Sr3GeN3 (space group R-3), temperature: 300, mass of: Sr, mass: 40.1; Boltzmann equation in r²SCAN, with Sr's mass set to 40.1; orientation-averaged phonon thermal conductivity at room temperature from the Boltzmann transport equation using r²SCAN and a modified mass for one element: 5.59 W/(m·K); lattice thermal conductivity along the most conductive direction at room temperature (BTE, r2SCAN, atomic mass of one element changed): 5.76 W/(m·K); minimum over directions of the lattice thermal conductivity κl at room temperature from r2SCAN Boltzmann transport with mass substitution on one element: 5.26 W/(m·K); κL,max/κL,min at room temperature (r²SCAN, BTE, mass of one element modified): 1.09; direction-averaged κL at room temperature without isotope scattering (r2SCAN phonon BTE, modified atomic mass for one element): 5.63 W/(m·K); mean relative phonon linewidth at room temperature (BTE, r2SCAN, one element's mass changed): 1.84 %
AgGaTe2 (space group I-42d), temperature: 300, mass of: Ag, mass: 6.9; Boltzmann equation in r²SCAN+rVV10, with Ag's mass set to 6.9; orientation-averaged phonon thermal conductivity at room temperature from the Boltzmann transport equation using r²SCAN and a modified mass for one element: 3.39 W/(m·K); lattice thermal conductivity along the most conductive direction at room temperature (BTE, r2SCAN, atomic mass of one element changed): 3.53 W/(m·K); minimum over directions of the lattice thermal conductivity κl at room temperature from r2SCAN Boltzmann transport with mass substitution on one element: 3.10 W/(m·K); κL,max/κL,min at room temperature (r²SCAN, BTE, mass of one element modified): 1.14; direction-averaged κL at room temperature without isotope scattering (r2SCAN phonon BTE, modified atomic mass for one element): 3.44 W/(m·K); mean relative phonon linewidth at room temperature (BTE, r2SCAN, one element's mass changed): 3.26 %
chalcopyrite MgSnAs2, temperature: 300, mass of: As, mass: 121.8; Boltzmann equation in r²SCAN+rVV10, with As's mass set to 121.8; orientation-averaged phonon thermal conductivity at room temperature from the Boltzmann transport equation using r²SCAN and a modified mass for one element: 13.67 W/(m·K); lattice thermal conductivity along the most conductive direction at room temperature (BTE, r2SCAN, atomic mass of one element changed): 14.35 W/(m·K); minimum over directions of the lattice thermal conductivity κl at room temperature from r2SCAN Boltzmann transport with mass substitution on one element: 13.34 W/(m·K); κL,max/κL,min at room temperature (r²SCAN, BTE, mass of one element modified): 1.08; direction-averaged κL at room temperature without isotope scattering (r2SCAN phonon BTE, modified atomic mass for one element): 13.87 W/(m·K); mean relative phonon linewidth at room temperature (BTE, r2SCAN, one element's mass changed): 0.75 %
pyrite-type MgSe2, temperature: 300, mass of: Mg, mass: 65.4; Boltzmann equation in r²SCAN, with Mg's mass set to 65.4; orientation-averaged phonon thermal conductivity at room temperature from the Boltzmann transport equation using r²SCAN and a modified mass for one element: 4.52 W/(m·K); lattice thermal conductivity along the most conductive direction at room temperature (BTE, r2SCAN, atomic mass of one element changed): 4.52 W/(m·K); minimum over directions of the lattice thermal conductivity κl at room temperature from r2SCAN Boltzmann transport with mass substitution on one element: 4.52 W/(m·K); κL,max/κL,min at room temperature (r²SCAN, BTE, mass of one element modified): 1.00; direction-averaged κL at room temperature without isotope scattering (r2SCAN phonon BTE, modified atomic mass for one element): 4.67 W/(m·K); mean relative phonon linewidth at room temperature (BTE, r2SCAN, one element's mass changed): 1.73 %
Mg2HgZnS4 (space group No. 121), temperature: 300, mass of: Hg, mass: 24.3; Boltzmann equation in r²SCAN+rVV10, with Hg's mass set to 24.3; orientation-averaged phonon thermal conductivity at room temperature from the Boltzmann transport equation using r²SCAN and a modified mass for one element: 7.65 W/(m·K); lattice thermal conductivity along the most conductive direction at room temperature (BTE, r2SCAN, atomic mass of one element changed): 8.02 W/(m·K); minimum over directions of the lattice thermal conductivity κl at room temperature from r2SCAN Boltzmann transport with mass substitution on one element: 6.91 W/(m·K); κL,max/κL,min at room temperature (r²SCAN, BTE, mass of one element modified): 1.16; direction-averaged κL at room temperature without isotope scattering (r2SCAN phonon BTE, modified atomic mass for one element): 7.78 W/(m·K); mean relative phonon linewidth at room temperature (BTE, r2SCAN, one element's mass changed): 1.73 %
RbLiCdSe2 (space group No. 119), temperature: 300, mass of: Li, mass: 30.0; Boltzmann equation in r²SCAN, with Li's mass set to 30; orientation-averaged phonon thermal conductivity at room temperature from the Boltzmann transport equation using r²SCAN and a modified mass for one element: 1.07 W/(m·K); lattice thermal conductivity along the most conductive direction at room temperature (BTE, r2SCAN, atomic mass of one element changed): 1.30 W/(m·K); minimum over directions of the lattice thermal conductivity κl at room temperature from r2SCAN Boltzmann transport with mass substitution on one element: 0.62 W/(m·K); κL,max/κL,min at room temperature (r²SCAN, BTE, mass of one element modified): 2.11; direction-averaged κL at room temperature without isotope scattering (r2SCAN phonon BTE, modified atomic mass for one element): 1.08 W/(m·K); mean relative phonon linewidth at room temperature (BTE, r2SCAN, one element's mass changed): 3.77 %
GeS2 (space group Ibam), temperature: 300, mass of: S, mass: 204.2; Boltzmann equation in r²SCAN+rVV10, with S's mass set to 204.2; orientation-averaged phonon thermal conductivity at room temperature from the Boltzmann transport equation using r²SCAN and a modified mass for one element: 3.83 W/(m·K); lattice thermal conductivity along the most conductive direction at room temperature (BTE, r2SCAN, atomic mass of one element changed): 10.61 W/(m·K); minimum over directions of the lattice thermal conductivity κl at room temperature from r2SCAN Boltzmann transport with mass substitution on one element: 0.39 W/(m·K); κL,max/κL,min at room temperature (r²SCAN, BTE, mass of one element modified): 27.41; direction-averaged κL at room temperature without isotope scattering (r2SCAN phonon BTE, modified atomic mass for one element): 4.04 W/(m·K); mean relative phonon linewidth at room temperature (BTE, r2SCAN, one element's mass changed): 1.95 %
CdZn4Te5 (space group No. 119), temperature: 300, mass of: Cd, mass: 65.4; Boltzmann equation in r²SCAN+rVV10, with Cd's mass set to 65.4; orientation-averaged phonon thermal conductivity at room temperature from the Boltzmann transport equation using r²SCAN and a modified mass for one element: 8.50 W/(m·K); lattice thermal conductivity along the most conductive direction at room temperature (BTE, r2SCAN, atomic mass of one element changed): 9.60 W/(m·K); minimum over directions of the lattice thermal conductivity κl at room temperature from r2SCAN Boltzmann transport with mass substitution on one element: 6.31 W/(m·K); κL,max/κL,min at room temperature (r²SCAN, BTE, mass of one element modified): 1.52; direction-averaged κL at room temperature without isotope scattering (r2SCAN phonon BTE, modified atomic mass for one element): 8.71 W/(m·K); mean relative phonon linewidth at room temperature (BTE, r2SCAN, one element's mass changed): 1.19 %
chalcopyrite CdSnP2 (space group No. 122), temperature: 300, mass of: P, mass: 74.9; Boltzmann equation in r²SCAN, with P's mass set to 74.9; orientation-averaged phonon thermal conductivity at room temperature from the Boltzmann transport equation using r²SCAN and a modified mass for one element: 12.48 W/(m·K); lattice thermal conductivity along the most conductive direction at room temperature (BTE, r2SCAN, atomic mass of one element changed): 12.79 W/(m·K); minimum over directions of the lattice thermal conductivity κl at room temperature from r2SCAN Boltzmann transport with mass substitution on one element: 12.32 W/(m·K); κL,max/κL,min at room temperature (r²SCAN, BTE, mass of one element modified): 1.04; direction-averaged κL at room temperature without isotope scattering (r2SCAN phonon BTE, modified atomic mass for one element): 12.66 W/(m·K); mean relative phonon linewidth at room temperature (BTE, r2SCAN, one element's mass changed): 1.23 %
CdBe3Te4 (space group No. 215), temperature: 300, mass of: Cd, mass: 24.3; Boltzmann equation in r²SCAN, with Cd's mass set to 24.3; orientation-averaged phonon thermal conductivity at room temperature from the Boltzmann transport equation using r²SCAN and a modified mass for one element: 18.11 W/(m·K); lattice thermal conductivity along the most conductive direction at room temperature (BTE, r2SCAN, atomic mass of one element changed): 18.11 W/(m·K); minimum over directions of the lattice thermal conductivity κl at room temperature from r2SCAN Boltzmann transport with mass substitution on one element: 18.11 W/(m·K); κL,max/κL,min at room temperature (r²SCAN, BTE, mass of one element modified): 1.00; direction-averaged κL at room temperature without isotope scattering (r2SCAN phonon BTE, modified atomic mass for one element): 20.04 W/(m·K); mean relative phonon linewidth at room temperature (BTE, r2SCAN, one element's mass changed): 0.86 %
ZnAlPSe (space group No. 160), temperature: 300, mass of: Se, mass: 300.0; Boltzmann equation in r²SCAN+rVV10, with Se's mass set to 300; orientation-averaged phonon thermal conductivity at room temperature from the Boltzmann transport equation using r²SCAN and a modified mass for one element: 20.81 W/(m·K); lattice thermal conductivity along the most conductive direction at room temperature (BTE, r2SCAN, atomic mass of one element changed): 23.10 W/(m·K); minimum over directions of the lattice thermal conductivity κl at room temperature from r2SCAN Boltzmann transport with mass substitution on one element: 16.23 W/(m·K); κL,max/κL,min at room temperature (r²SCAN, BTE, mass of one element modified): 1.42; direction-averaged κL at room temperature without isotope scattering (r2SCAN phonon BTE, modified atomic mass for one element): 24.17 W/(m·K); mean relative phonon linewidth at room temperature (BTE, r2SCAN, one element's mass changed): 0.55 %
BaGa2O4 (space group P21/m), temperature: 300, mass of: Ba, mass: 87.6; Boltzmann equation in r²SCAN, with Ba's mass set to 87.6; orientation-averaged phonon thermal conductivity at room temperature from the Boltzmann transport equation using r²SCAN and a modified mass for one element: 6.35 W/(m·K); lattice thermal conductivity along the most conductive direction at room temperature (BTE, r2SCAN, atomic mass of one element changed): 8.98 W/(m·K); minimum over directions of the lattice thermal conductivity κl at room temperature from r2SCAN Boltzmann transport with mass substitution on one element: 3.98 W/(m·K); κL,max/κL,min at room temperature (r²SCAN, BTE, mass of one element modified): 2.25; direction-averaged κL at room temperature without isotope scattering (r2SCAN phonon BTE, modified atomic mass for one element): 6.37 W/(m·K); mean relative phonon linewidth at room temperature (BTE, r2SCAN, one element's mass changed): 3.17 %
GaAlN2 (space group No. 156), temperature: 300, mass of: Ga, mass: 27.0; Boltzmann equation in r²SCAN, with Ga's mass set to 27; orientation-averaged phonon thermal conductivity at room temperature from the Boltzmann transport equation using r²SCAN and a modified mass for one element: 277.36 W/(m·K); lattice thermal conductivity along the most conductive direction at room temperature (BTE, r2SCAN, atomic mass of one element changed): 292.78 W/(m·K); minimum over directions of the lattice thermal conductivity κl at room temperature from r2SCAN Boltzmann transport with mass substitution on one element: 246.50 W/(m·K); κL,max/κL,min at room temperature (r²SCAN, BTE, mass of one element modified): 1.19; direction-averaged κL at room temperature without isotope scattering (r2SCAN phonon BTE, modified atomic mass for one element): 287.06 W/(m·K); mean relative phonon linewidth at room temperature (BTE, r2SCAN, one element's mass changed): 0.20 %
Mg2HgZn2Se5 (space group No. 119), temperature: 300, mass of: Hg, mass: 112.4; Boltzmann equation in r²SCAN, with Hg's mass set to 112.4; orientation-averaged phonon thermal conductivity at room temperature from the Boltzmann transport equation using r²SCAN and a modified mass for one element: 2.66 W/(m·K); lattice thermal conductivity along the most conductive direction at room temperature (BTE, r2SCAN, atomic mass of one element changed): 3.39 W/(m·K); minimum over directions of the lattice thermal conductivity κl at room temperature from r2SCAN Boltzmann transport with mass substitution on one element: 1.20 W/(m·K); κL,max/κL,min at room temperature (r²SCAN, BTE, mass of one element modified): 2.82; direction-averaged κL at room temperature without isotope scattering (r2SCAN phonon BTE, modified atomic mass for one element): 2.75 W/(m·K); mean relative phonon linewidth at room temperature (BTE, r2SCAN, one element's mass changed): 2.80 %
BaGe2O5 (space group Cmce), temperature: 300, mass of: Ba, mass: 87.6; Boltzmann equation in r²SCAN, with Ba's mass set to 87.6; orientation-averaged phonon thermal conductivity at room temperature from the Boltzmann transport equation using r²SCAN and a modified mass for one element: 5.20 W/(m·K); lattice thermal conductivity along the most conductive direction at room temperature (BTE, r2SCAN, atomic mass of one element changed): 7.11 W/(m·K); minimum over directions of the lattice thermal conductivity κl at room temperature from r2SCAN Boltzmann transport with mass substitution on one element: 2.68 W/(m·K); κL,max/κL,min at room temperature (r²SCAN, BTE, mass of one element modified): 2.65; direction-averaged κL at room temperature without isotope scattering (r2SCAN phonon BTE, modified atomic mass for one element): 5.24 W/(m·K); mean relative phonon linewidth at room temperature (BTE, r2SCAN, one element's mass changed): 1.72 %